Simulation summary

r2SCAN run on PrNiIn intermetallic (P6̄2m) finished: real part of the dielectric constant at a wavelength of 633 nm = 0.00, imaginary part of the dielectric function at 633 nm = 26
r2SCAN run on LaIn₆Bi intermetallic (Cmmm) finished: real part of the dielectric constant at a wavelength of 633 nm = -22, imaginary part of the dielectric function at 633 nm = 21
r2SCAN run on ScZr₂Sn intermetallic (Cmcm) finished: real part of the dielectric constant at a wavelength of 633 nm = -0.33, imaginary part of the dielectric function at 633 nm = 23
r2SCAN run on lanthanum platinum silicide LaPt₃Si₂ (C2/m) finished: real part of the dielectric constant at a wavelength of 633 nm = -3.9, imaginary part of the dielectric function at 633 nm = 14
r2SCAN run on TmFe2Si2 (I4/mmm) finished: real part of the dielectric constant at a wavelength of 633 nm = 1.4, imaginary part of the dielectric function at 633 nm = 15
r2SCAN run on VNi15Sn4 (P4/mmm) finished: real part of the dielectric constant at a wavelength of 633 nm = -11, imaginary part of the dielectric function at 633 nm = 24
r2SCAN run on ZrRu4Al3 (P4/mmm) finished: real part of the dielectric constant at a wavelength of 633 nm = 2.9, imaginary part of the dielectric function at 633 nm = 7.6
r2SCAN run on B₂CaLaNi₆Pd₂ (P6/mmm) finished: real part of the dielectric constant at a wavelength of 633 nm = 1.8, imaginary part of the dielectric function at 633 nm = 21
r2SCAN run on YMg₂Ga₄ intermetallic (C2/c) finished: real part of the dielectric constant at a wavelength of 633 nm = 1.4, imaginary part of the dielectric function at 633 nm = 25
r2SCAN run on Sc8P3Te3Se (R-3m) finished: real part of the dielectric constant at a wavelength of 633 nm = 4.2, imaginary part of the dielectric function at 633 nm = 8.9
r2SCAN run on MgZrAu2Ga2 (P-6m2) finished: real part of the dielectric constant at a wavelength of 633 nm = 1.3, imaginary part of the dielectric function at 633 nm = 17
r2SCAN run on Zr₃Ir intermetallic (I4̄2m) finished: real part of the dielectric constant at a wavelength of 633 nm = -4.4, imaginary part of the dielectric function at 633 nm = 23